r²SCAN gives Y6Pt2Al intermetallic in No. 71 a cell volume per atom of 26.4 A^3/atom.

HSE06 with spin-orbit coupling where it matters, at 300 K predicts that CdAlAsSe in No. 160 has a HSE06 density-of-states hole mass m_dh of 0.46 m₀.

r2SCAN+rVV10 gives In24MoAs7Te24 in No. 8 a calculated E_g of 0.22 eV.

r²SCAN predicts that B_i in C49-TiSi2 has a binding energy E_b of one inserted B atom of -2.28 eV, a change in cell volume induced by one extra boron atom of 11.6 Å³ and a total magnetic moment of the cell with one extra B atom relative to the pristine cell of 0.00 μ_B.

HSE gives CsTlO2 (cesium thallium oxide) in No. 166 a calculated smallest valence-to-conduction band separation at the same k-point of 2.35 eV.

r²SCAN predicts that a (10-10) slab of Nb3AlC2 (niobium aluminum carbide) in No. 194 has an electron work function of 3.94 eV.

r²SCAN predicts that a (111) slab of ZrZn3 intermetallic in No. 221 has a specific surface energy of 1.48 J m-2.

r2SCAN+U gives a (10-11) slab of MgMnHf2O6 (magnesium manganese hafnium oxide) in No. 146 (remark: with the H2O and NH3 split) an E_ads(H2O) − E_ads(NH3) on a metal or metalloid ion of -0.68 eV.

r2SCAN+rVV10 gives diamond cubic Si in Fd-3m an E_form of 0.00 eV per atom.

r²SCAN gives the In4Sb3Se (102) surface in No. 121 (remark: on (102), nearest to In and Sb) a kinetic barrier to dissociative adsorption of H2 gas with the r2SCAN meta-GGA of 0.818 eV and an E_TS for H2 dissociation in r2SCAN of 0.82 eV.

r²SCAN gives the (11-21) surface of Hf6Zr3N in P63/mcm a specific surface energy of 2.06 J m-2.

r²SCAN predicts that hexagonal epsilon-NbN has a ρ of 8.29 g/cm^3, a cohesive energy of 6.77 eV per atom and a Fermi-level density of states of 0.439 per eV per atom. Measurements on NbN (NaCl type, Fm-3m) find a cohesive energy of 7.49 eV per atom. Measurements on NbN (phase not stated) find a density of 8.41 g/cm³ (X-ray).